Simulation summary

[transition-state theory on optB88-vdW//r2SCAN+rVV10] bare Ru(0001) slab, (cyclopentadienyl)tris(dimethylamido)hafnium adsorbed on a full inhibitor layer of iodoethane (bound by EtI → C2H4* + I* + ½ H2; 2.5 per nm²), less one molecule per cell,, 1.57 nm² cell, gas at 10 Pa (remark: not checked against measurements; with estimated vibrations): log10 θ_eq of the intact molecule at 250 °C, neglecting reactions = -1.5
[r2SCAN ΔSCF on r2SCAN+rVV10 geometries] dried amorphous SiO2, with strained, exposed Si and 1.4 free OH per nm², C atom (bonded to O and 2 C) of intact adsorbed acetone, coverage 0.69 per nm² (remark: not checked against measurements; one small patch, and a learned potential made the glass; the surface is metastable, as it has a lower form; at best metastable, as a reacted form is lower; less sure, as electrons probably drifted into a level that the hole pulls down): core-level C 1s binding-energy shift (relative to C bonded to O and 2 C in gaseous acetone) = 1.11 eV, final-state (screening) part of the C 1s shift (relative to C bonded to O and 2 C in gaseous acetone) = -1.88 eV
[B2GP-PLYP-D3(BJ)//ωB97X-D3(BJ)] gas-phase dissociative ionization e⁻ + Ag(Me-amd) → Ag + Me-amd⁺ (rearranged) + 2 e⁻, Me-amd: N,N'-dimethylacetamidinato (remark: not checked against measurements): thermochemical threshold E_th(0 K) = 10.12 eV
[ωB97M-V//ωB97X-D3(BJ)] the gas-phase dissociation Ru(allyl)I(CO)3⁺ → Ru(allyl)I(CO)2⁺ + CO (remark: not checked against measurements): energy of dissociation at 0 K = 1.26 eV
[ωB97M-V//ωB97X-D3(BJ)] electron-attachment-induced cleavage of vapor-phase Si3Cl8 into neutral SiCl3SiCl2SiCl2 and the atomic chlorine anion, parent molecule: octachlorotrisilane (remark: not checked against measurements): thermochemical threshold E_th(0 K) = 1.02 eV
[rev-vdW-DF2] Al(CH3CH(CH2)CH3)3 on the Al/Co-terminated CoAl(110) surface (remark: some starts fell apart, so it may be short-lived): minimum adsorbate–surface Al–Co distance = 2.62 Å, minimum Al-Al bond length between adsorbate and surface = 2.78 Å, minimum adsorbate–surface C–Co distance = 2.35 Å, minimum adsorbate–surface H–Co distance = 1.73 Å, d_max(Al-C) within the adsorbate = 2.07 Å, longest intra-adsorbate C-C bond length = 1.55 Å
[DFT (r2SCAN)] InGaZnO4 (amorphous, quench rate = 270 K/ps), O atom (bonded to 2 In and 1 Zn; 2.90 Å from the defect) (the lower in coupling of 2 such) at an O vacancy (charge 0; the missing O was bonded to 1 In, 2 Ga and 1 Zn; nearest metals In at 1.2 Å, Ga at 1.7 Å, Ga at 2.3 Å, Zn at 2.6 Å and In at 3.6 Å) (remark: such values missed their lab check; a learned potential made the glass): oxygen-17 quadrupolar coupling C_Q = 4.69 MHz, η_Q = 0.80
[ωB97M-V//ωB97X-D3(BJ)] the gas-phase dissociative ionization e⁻ + BH2(OtBu) → BH2 + OtBu⁺ (rearranged) + 2 e⁻ (remark: not checked against measurements): thermochemical threshold E_th(0 K) = 11.88 eV
[ωB97M-V//PBE0-D3(BJ)] gas-phase reaction Si(nPr)(OMe)3 + NH3 → Si(NH2)(OMe)3 + C3H8 (remark: not checked against measurements; the barrier from the reactants' complex may be much higher): one-step enthalpic barrier at 298 K, measured from the isolated reactants = 205.6 kJ/mol, one-step free-energy barrier at T = 298 K and p = 1 bar, measured from the isolated reactants = 262 kJ/mol, one-step free-energy barrier at T = 500 K and p = 1 bar, measured from the isolated reactants = 298 kJ/mol, one-step free-energy barrier at T = 700 K and p = 1 bar, measured from the isolated reactants = 331 kJ/mol
[r2SCAN+rVV10] β-Ga2O3(-201) slab in vacuum (6 cation layers, bulk space group C2/m), indexed on a 12.2 × 3.0 × 5.8 Å cell, 2×1 cell, with 2 NH3 taken up on each face per 45 Å² cell (remark: not checked against measurements): average cation Bader charge in cation layer 1 from the surface (averaged over both surfaces) = 1.93 e, average cation Bader charge in cation layer 2 from the surface (averaged over both surfaces) = 1.95 e, average cation Bader charge in cation layer 3 from the surface (averaged over both surfaces) = 1.95 e
[LAK on r2SCAN geometries] amorphous In-Ga-Zn oxide (In:Ga:Zn = 1:2:1), O atom (bonded to 3 Ga; 1.87 Å from the defect) at interstitial H (charge +1; as a hydroxyl; nearest metals Ga at 2.4 Å, Ga at 2.4 Å, Ga at 2.7 Å, Ga at 2.8 Å and Ga at 3.2 Å) (remark: such values missed their lab check; a learned potential made the glass; includes a lasting rearrangement of the glass; the sign means little, as η is near 1): oxygen-17 quadrupolar coupling C_Q = -4.53 MHz
[optB88-vdW//r2SCAN+rVV10] bare Cu(111) slab, reaction RuO4 → RuO3* + O* at a full inhibitor layer of butanoic acid (bound by nPrCOOH → C4H7O2* + ½ H2; 6.1 per nm²), less one molecule per cell,, 1.48 nm² cell (remark: not checked against measurements; the inhibitors move aside, over an unknown barrier; the top may be a constrained point on the way into the layer): TS energy relative to separated reactants = -0.60 eV, TS energy on the inhibited surface relative to that on the uninhibited surface, each at its best site = 1.29 eV
[r2SCAN with HSE06 band edges] 3C-SiC [F-43m], interstitial Pt, in the growth that favours it most, with chemical potentials relative to the elements of -0.86 eV for Pt (remark: a lower state may be missing; an unsure finite-size correction; not checked against measurements): energy of formation for net charge +4 with the electron chemical potential at the VBM = 8.26 eV, energy of formation for net charge +3 with the electron chemical potential at the VBM = 7.78 eV
[transition-state theory on rev-vdW-DF2//r2SCAN+rVV10 (no better than guessing on published processes)] bare Mo(110) versus amorphous Si3N4 with surface densities of 4.3 nm⁻² NH2 and 4.3 nm⁻² NH, initial uptake of tricarbonyl(cycloheptatriene)molybdenum with no inhibitor, precursor at 10 Pa (remark: this method missed its lab check on sticking probabilities; first steps on ideal surfaces, not a film's selectivity; one patch of a glass that a learned potential made; the slab has a lower form; this approach missed its lab check on selectivity; uptake on Mo(110) may be too high): log10 of the Mo(110)/Si3N4 uptake rate ratio at 150 °C = 15.4, log10 of the Mo(110)/Si3N4 uptake rate ratio at 250 °C = 13.5, log10 of the Mo(110)/Si3N4 uptake rate ratio at 350 °C = 12.2
[optB88-vdW//rev-vdW-DF2] TiBr(ads) on TiSi2(111) (C54 phase, Si termination) with a precoverage of 8.8 Si/nm², 1.36 nm² cell (remark: the same calculation in rev-vdW-DF2 missed its lab check on clean surfaces): E_form (ref. Ti(s), HBr(g), H2(g)) = -2.57 eV, coverage-induced change in adsorption energy from the clean surface (positive if weaker) = -0.05 eV
[hybrid DFT (HSE06)] m-HfO2, point defect Y_Hf, net spin 2 μB at charge +1 and 1 μB at charge 0 (remark: the same atoms are lower as another defect; such values missed their lab check): effective phonon energy at charge +1, +1/0 configuration coordinate = 22 meV, structural relaxation energy of the q = 0 state from the atomic positions of the q = +1 state = 1.25 eV, S (q = 0, from the q = +1 geometry) = 44, effective phonon energy at charge 0, +1/0 configuration coordinate = 24 meV, PL FWHM (0 K, electron capture, initial charge +1) = 0.46 eV
[r2SCAN+rVV10] P42/nmc-phase Hf0.5Zr0.5O2 whose cation sites are 6.25% Lu and whose O sites are 1.56% vacant, the vacancies compensating the dopant, stress-free, one quasi-random Hf15Zr15Lu2O63 cell: density (ρ) = 8.427 g/cm^3, effective frequency of the polar lattice vibrations = 201 1/cm
[DFT (r2SCAN)] an O vacancy with added 2 H near the interface of nitrided SiO2 on the polar faces of 4H-SiC, 0.9 Å into the amorphous SiO2 from interface 1, the Si face, (0001), of 4H-SiC against nitrided SiO2 (remark: one site in one model; not checked against measurements): binding energy (positive if bound) relative to 2 separate atoms of interstitial H 3.5 Å into the amorphous SiO2 (Fermi level at the VBM of 4H-SiC) = -1.85 eV, binding energy (positive if bound) relative to 2 separate atoms of interstitial H 3.5 Å into the amorphous SiO2 (Fermi level at mid-gap of 4H-SiC) = 0.29 eV, binding energy (positive if bound) relative to 2 separate atoms of interstitial H 3.5 Å into the amorphous SiO2 (Fermi level at the CBM of 4H-SiC) = 2.21 eV
[rev-vdW-DF2] Zr on Mo's site beside a vacancy of S in free-standing monolayer 2H-MoS2 (remark: not checked against measurements): formation energy when neutral (from hcp Zr, bcc Mo and α-S) = 2.37 eV
[transition-state theory on optB88-vdW//r2SCAN+rVV10 (no better than guessing on published processes)] bare Co(0001) versus amorphous SiO2 with 4.1 OH per nm², initial uptake of bis(cyclopentadienyl)cobalt after the inhibitor aniline (100 Pa; a full layer wherever it stays), precursor at 10 Pa (remark: r2SCAN+rVV10 missed its lab check on sticking probabilities; first steps on ideal surfaces, not a film's selectivity; one patch of a glass that a learned potential made; the slab has a lower form; this approach missed its lab check on selectivity; uptake on Co(0001) may be too high): log10 of the Co(0001)/SiO2 uptake rate ratio at 250 °C = 1.3, log10 of the Co(0001)/SiO2 uptake rate ratio at 350 °C = 0.2
[LC-ωPBE-D3(BJ)/SMD//B3LYP-D4 with no outer waters] aqueous equilibrium [AuI2]⁻ + I⁻ ⇌ [AuI3]²⁻ (remark: the same calculation in ωB97M-V/SMD missed its lab check; the method's mean absolute error on like measurements is 8.8 log units): lg K for complex formation at 25 °C = -5.2
[a collision-limit estimate on ωB97M(2)//PBE0-D3(BJ)] the gas-phase reaction [AlCl2(NEtMe)]2 → 2 AlCl2(NEtMe) (remark: not checked against measurements): log10 of an upper bound on the high-pressure rate constant in s⁻¹ at 200 °C = -9.1, log10 of an upper bound on the high-pressure rate constant in s⁻¹ at 300 °C = -3.8, log10 of an upper bound on the high-pressure rate constant in s⁻¹ at 400 °C = -0.1
[r2SCAN+rVV10] H-covered Si(001)-2×1, with its top three layers of Ge, reaction H* + H* → H2(g) (recombinative desorption) at the two atoms of one dimer (Ge-H and Ge-H), 2.36 nm² cell (remark: not checked against measurements; other bonds change too; the surface rearranged as it relaxed): reaction energy ΔE_r to the isolated products = 1.40 eV, ΔE_rxn (adsorbed products, before desorption) = 1.34 eV, energy cost of desorbing the gaseous product from the surface = 0.06 eV
[RPBE on rescaled PBEsol geometries] NTi [Fm-3m], kink in a step parallel to the [010] direction on the (100) facet, unreconstructed, from the vicinal (21 -1 5) surface with kinks 10.5 Å apart and terraces 8.8 Å wide, mean of its two sorts of kink (remark: the same calculation in r2SCAN+rVV10 missed its lab check; a single point with large forces left, so relaxing it would change the energy): formation energy per kink = 437 meV